Simulation summary

When the gas-phase dissociative electron attachment e⁻ + B(iPr)3 → B(iPr)2⁻ + iPr is calculated with PBE0-D3(BJ)//ωB97X-D3(BJ) (remark: not checked against measurements), the 0 K thermochemical threshold energy is 3.79 eV.
When the Ta + Pb system (two neutral atoms in free space) (lowest-energy state found, zero impact parameter, as a function of c.m. collision energy) is calculated with scalar-relativistic LDA (remark: not checked against measurements; lacks spin-orbit coupling, which matters here), the distance of closest approach at 1 eV is 2.027 angstrom, the distance of closest approach at 3 eV is 1.949 angstrom, the distance of closest approach at 10 eV is 1.781 angstrom, the distance of closest approach at 30 eV is 1.561 angstrom and the distance of closest approach at 100 eV is 1.280 angstrom.